Relaxed structures from a DFT study of the etch step (*N)2SiF2 + CF4(g) → (*N)SiF3 + *N(CF3) (CF4 breaking the Si-N back bond; once the site has reacted with 1 HF; the site also has a dative bond to *NH2) on β-Si3N4(0001) with 6.0 F and 6.0 NH per nm²

They can include metastable forms, forms that only their symmetry keeps from distorting, and reference structures, such as a clean host or a free molecule. Many lattices were held, and may come from another functional. Learned potentials proposed many of the starting structures, and made any amorphous part.

A slab (1 C, 14 F, 28 H, 60 N and 45 Si atoms), relaxed in r2SCAN+rVV10 with the first 60 atoms held:
148
Lattice="13.1581 0 0 -6.5791 11.3953 0 0 0 25" pbc="T T F"
H 10.907 0.976 6
H 6.859 1.361 6
H 1.971 1.461 6
H 4.328 4.775 6
H 0.28 5.159 6
H 8.55 5.26 6
H -2.251 8.573 6
H 6.859 8.958 6
H 1.971 9.058 6
H 4.546 1.866 6.36
H -0.657 2.727 6.36
H 9.269 3.005 6.359
H -2.033 5.664 6.36
H 5.922 6.525 6.36
H 2.689 6.803 6.359
H 4.546 9.463 6.36
H -0.657 10.323 6.36
H -3.89 10.602 6.359
N 8.772 0 7.197
Si 10.487 0.212 7.197
Si 7.731 1.379 7.197
Si 1.52 2.207 7.197
N -0.203 2.392 7.197
N 4.609 2.426 7.197
N 8.752 2.779 7.197
N 2.193 3.798 7.197
Si 3.908 4.011 7.197
Si 1.152 5.177 7.197
Si 8.099 6.006 7.197
N -1.97 6.225 7.197
N 6.376 6.191 7.197
N 2.173 6.577 7.197
N -4.386 7.597 7.197
Si -2.672 7.809 7.197
Si 7.731 8.975 7.197
Si 1.52 9.804 7.197
N -0.203 9.989 7.197
N 4.609 10.023 7.197
N -4.406 10.375 7.197
N 4.386 0 8.649
N 10.985 1.02 8.649
N 1.97 1.372 8.649
N 6.783 1.406 8.649
Si 5.059 1.591 8.649
Si -1.152 2.42 8.649
Si 9.251 3.586 8.649
N -2.193 3.799 8.649
N 4.406 4.818 8.649
N 0.203 5.205 8.649
N 8.549 5.171 8.649
Si -1.52 5.389 8.649
Si 5.427 6.218 8.649
Si 2.672 7.384 8.649
N 4.386 7.597 8.649
N -2.173 8.617 8.649
N 1.97 8.969 8.649
N 6.782 9.003 8.649
Si 5.059 9.188 8.649
Si -1.152 10.017 8.649
Si -3.908 11.183 8.649
N -4.333 10.293 10.045
N 8.777 0.027 10.078
Si 10.493 0.218 10.102
Si 7.727 1.391 10.086
Si 1.476 2.186 10.113
N 4.615 2.412 10.1
N 8.705 2.806 10.085
Si 3.912 3.998 10.119
Si 1.159 5.175 10.126
Si 8.073 6.008 10.087
N 6.352 6.198 10.095
N -1.902 6.25 10.097
N 2.174 6.591 10.099
N 8.782 7.575 10.108
Si -2.657 7.798 10.088
Si 7.745 8.947 10.076
Si 1.526 9.84 10.069
N -0.2 9.972 10.09
N 4.636 10.034 10.096
N -0.251 2.398 10.187
N 2.194 3.77 10.183
N 2.01 1.157 11.448
N 10.848 3.901 11.408
N 6.786 1.379 11.531
Si 9.173 3.645 11.524
N 8.48 5.209 11.547
Si 2.67 7.471 11.519
N -2.19 8.61 11.539
N 6.814 8.997 11.529
N 2.032 9.062 11.5
Si -3.78 11.008 11.499
N 10.925 1.04 11.564
Si 5.072 1.578 11.557
Si -1.336 2.515 11.645
N 4.375 4.84 11.577
N 0.259 5.171 11.617
Si -1.485 5.397 11.559
Si 5.407 6.241 11.555
N 4.388 7.624 11.617
Si 5.091 9.204 11.555
Si -1.101 9.958 11.568
N -2.12 11.353 11.646
F 1.046 2.711 12.605
C 1.443 1.437 12.651
F 0.317 0.7 12.939
N 4.511 2.47 12.896
N 8.696 2.773 12.923
N -1.974 6.268 12.944
N 6.42 6.287 12.928
N 2.062 6.761 12.92
N 4.592 10.079 12.924
N -4.32 10.214 12.9
Si 10.456 0.215 13.01
Si 7.73 1.378 12.97
Si 8.085 6.029 12.991
Si -2.682 7.799 12.984
Si 7.754 8.919 12.969
Si 1.579 9.83 12.973
N -0.108 9.896 12.951
N 8.758 0.027 13.109
Si 4.03 4.079 13.089
Si 1.189 5.343 13.091
N -4.371 7.57 13.155
N -1.098 2.937 13.318
H 11.153 3.181 13.693
N 2.435 4.293 13.749
H -3.762 10.394 13.725
F 2.206 1.304 13.761
H 4.47 1.924 13.75
H 8.846 3.249 13.805
H -1.833 5.776 13.819
H 5.949 6.528 13.791
H 2.59 7.003 13.752
H 4.71 9.594 13.806
H -0.584 10.102 13.822
H -0.626 2.373 14.006
F 6.765 1.394 14.237
F 6.801 8.987 14.245
F 4.89 4.696 14.292
F 8.525 5.173 14.267
F -2.205 8.634 14.26
F 2.106 9.066 14.269
F 10.901 0.841 14.401
F 0.212 5.425 14.351
Si 2.239 3.797 15.359
F 0.899 3.014 15.632
F 3.416 2.816 15.751
F 2.286 4.992 16.379
